First-principles data

ordered Zr0.5Ti0.5O2 (space group P2/c, No. 13), neutral missing O atom (next to 1 Ti and 2 Zr), pure-element reservoirs, 36-atom supercell by DFT-r2SCAN (remark: doubtful: it includes the strain energy of another functional's geometry) -> energy of formation 6.25 eV
Cr1 Hf1 N3 Zr1 (space group P3m1, No. 156), neutral H interstitial, pure-element reservoirs, 24-atom supercell by SevenNet-l3i5 (machine-learned potential) -> energy of formation 1.30 eV
6H-carborundum, neutral C on the Si site (site 1 of 3), 48-atom supercell, C-rich conditions by DFT-PBE (remark: doubtful: it includes the strain energy of another functional's geometry) -> energy of formation 3.02 eV
Ca1 Cu1 P1 (space group P63/mmc, No. 194), neutral native P interstitial, pure-element reservoirs, 24-atom supercell by PET-OMAD-S (machine-learned potential) -> energy of formation 1.63 eV
Ag1 Al1 (space group P-6m2, No. 187), neutral missing Ag atom, 36-atom supercell, Al-rich conditions by PET-OMAD-S (machine-learned potential) -> energy of formation 0.51 eV
Cu2InAlO4 (space group R-3m), neutral O vacancy (next to 1 Cu), 32-atom cell, from the pure elements by DFT-PBEsol -> energy of formation 3.73 eV
Al3 B1 N4 (space group P-42m, No. 111), neutral Li interstitial, 32-atom supercell at +2.4% equibiaxial strain parallel to (001), pure elements as reservoirs by PET-OMat-S (machine-learned potential) -> energy of formation 0.85 eV
ordered W0.5Mo0.5N (space group P63/mmc, No. 194), neutral missing W atom, pure-element reservoirs, 32-atom supercell by DFT-PBEsol -> energy of formation 0.63 eV
C5 Hf2 Ta3 (space group C2/m, No. 12), neutral Ta on the Hf site, pure-element reservoirs, 30-atom supercell by DFT-PBEsol -> energy of formation 0.82 eV
Ba2LaCu2TlO7 (space group Pmm2), neutral O vacancy (site 4 of 4), 26-atom cell, from the pure elements by MACE-MPA-0 (machine-learned potential) -> energy of formation 2.25 eV
Se4 Ta1 W1 (space group P-6m2, No. 187), neutral W on the Se site (next to 3 W), pure-element reservoirs, 24-atom supercell by PET-MAD-S 1.6 (machine-learned potential) (remark: doubtful: it includes the strain energy of another functional's geometry) -> energy of formation 4.88 eV
Al2 Ga1 In2 P5 (space group Cm, No. 8), neutral native Al interstitial, pure-element reservoirs, 30-atom supercell by DFT-PBEsol (remark: doubtful) -> energy of formation 3.13 eV